Calculated properties

SnPtS3Te (space group P3m1) by rev-vdW-DF2 -> bulk modulus 34 GPa
magnesium hexafluorostannate (space group P-31c) by SevenNet-0 (machine-learned potential) -> bulk modulus 29 GPa
Ba4SbTe2Br (space group I4/mmm) by DFT (PBEsol) -> bulk modulus 29 GPa
ReCo3 (space group P63/mmc) by DFT (PBEsol) -> bulk modulus 315 GPa